* V_O + 2 F near the a-HfO₂/a-SiO₂ interface, 0.3 Å into the a-HfO₂ from interface 1: r2SCAN (remark: one site in one model; a lower structure may be missing; not checked against measurements) binding energy, positive = bound, referenced to 2 separate F interstitial atoms 4.8 Å into the amorphous SiO₂, at EF = EV(a-HfO₂) 3.47 eV, E_bind (>0 if bound) with respect to 2 separate F_i at 4.8 Å inside a-SiO₂, EF at the a-HfO₂ mid-gap 5.64 eV